Simulation summary

Within r2SCAN meta-GGA, the 119Sn nuclear gamma resonance (NGR) spectrum of SnCaF₆ in P312, #149 is found to have an isomer shift against CaSnO3 or SnO2 (Sn) of -0.34 mm/s, a quadrupole splitting (Sn) of 0.19 mm/s, a field gradient Vzz (Sn) of -2.27 ×10²¹ V/m² and a field gradient's asymmetry (Sn) of 0.00.